{"formula": "zinc-blende indium phosphide", "sg": "F-43m, no. 216", "case": "nickel in an interstitial position, net charge: +1, unpaired electrons: 1", "xc": "HSE06", "remark": "its small supercell probably lowers the symmetry; from a small supercell, whose images affect the defect strongly", "Ni–In interatomic distance (2 closest In neighbours) [Å]": 2.71, "spring constant along the Ni–In axis for each of the 2 nearest In atoms [eV/Å²]": 2.5, "3rd shortest Ni–In interatomic distance [Å]": 2.84, "k_stretch(Ni–In) for the 3rd nearest In [eV/Å²]": 1.5, "separation between nickel and its 4th closest neighboring phosphorus atom [Å]": 3.32, "spring constant along the line from nickel to the 4th closest phosphorus atom [eV/Å²]": -0.2}